{"formula": "Pca2_1 Hf₀.₅Zr₀.₅O₂:(La,Sc) with 6.25% La and 6.25% Sc on the cation sublattice and 3.12% charge-compensating V_O on the O sublattice", "case": "zero stress, one Hf₁₄Zr₁₄La₂Sc₂O₆₂ SQS supercell, best unconstrained minimum-energy path found for switching 32 f.u.", "xc": "DFT (LDA)", "remark": "not checked against measurements; the polar phase is strongly distorted", "energy barrier to polarisation reversal, ΔE_b [meV per formula unit]": 84.5}